crystal  symmetry  system  method  remark  result
AgGaP2S6 (031) surface  P21  -  r2SCAN+rVV10  may be polar  surface energy 0.4 J/m²
Ba3MgSi2O8  P-3m1  -  r²SCAN  -  calculated band gap 5.5 eV
CdIn2SiP4  I-4  Sn atom occupying an In lattice site (Sn_{In})  r2SCAN, against HSE06's band edges  -  dopant donor level below the conduction-band bottom 0.34 eV; defect's deepest level, from the nearer band edge 0.34 eV
LuCuZn2O4  P-3m1  -  HSE  -  calculated band gap 2.8 eV